First-principles data

a single W adatom on Cu(100) with Ge in a quarter of its top layer / RPBE (remark: the same calculation in r2SCAN+rVV10 missed its lab check on metal adatoms; the adatom is metastable, as it's lower once it enters or rearranges the surface; functionals disagree on its spin; the added element's arrangement is assumed) / adsorption energy referenced to the isolated gas-phase atom (negative if bound): -2.915 eV